Calculated properties

* CsRb3Se6 [Cm]: rSCAN (remark: doubtful: it includes the strain energy of another functional's geometry) energy of formation -0.93 eV per atom